First-principles data

P substituting for Sc at the Σ3 (112)[1-10] symmetric tilt grain boundary in L12 Al3Sc, 0.61 solute atoms per nm² / LAK + Landauer transport (remark: the same calculation in r2SCAN missed its lab check on pure metals' clean boundaries; may not be converged) / ΔRA relative to the clean boundary 0.050 fΩ m² / specific resistance 1.82 fΩ m² / mean electron reflectivity 50.5 % / Landauer conductance divided by cross-sectional area 0.2776 ×10¹⁵ S/m²
C impurity at the fcc Rh Σ9 (221)[1-10] symmetric tilt GB, interstitial, 2.31 solute atoms per nm² / LAK + Landauer transport (remark: the same calculation in r2SCAN missed its lab check on pure metals' clean boundaries; may not be converged) / ΔRA relative to the clean boundary 0.059 fΩ m² / specific resistance 0.456 fΩ m² / mean electron reflectivity 50.9 % / Landauer conductance divided by cross-sectional area 1.117 ×10¹⁵ S/m²
C at the Σ5 (310)[001] symmetric tilt grain boundary in bcc Mo, interstitial, 6.37 solute atoms per nm² / r2SCAN + Landauer transport (remark: this method missed its lab check on pure metals' clean boundaries; the solute changed the boundary's structure) / ΔRA relative to the clean boundary 1.04 fΩ m² / specific resistance 1.71 fΩ m² / mean electron reflectivity 67.7 % / Landauer conductance divided by cross-sectional area 0.3964 ×10¹⁵ S/m²
O at the (21-31) twin boundary in hcp Ru, interstitial, 3.21 solute atoms per nm² / r2SCAN + Landauer transport (remark: this method missed its lab check on pure metals' clean boundaries; may not be converged) / ΔRA relative to the clean boundary 0.202 fΩ m² / specific resistance 0.969 fΩ m² / mean electron reflectivity 59.5 % / Landauer conductance divided by cross-sectional area 0.6139 ×10¹⁵ S/m²